W_Si near the SiO2/Si3N4 interface, site in the amorphous SiO2 film, 1.2 Å off interface 2, bonds to 1 nitrogen and 3 oxygen | HSE (remark: one site in one model; one charge is only metastable; this method missed its lab check) | energy of the vertical +2 → +1 charge transition level measured from the valence band edge of amorphous Si3N4: 0.56 eV | lattice relaxation energy following the vertical +2 → +1 transition: 0.92 eV | mass-weighted displacement ΔQ between charge states +2 and +1: 2.3 amu^½ Å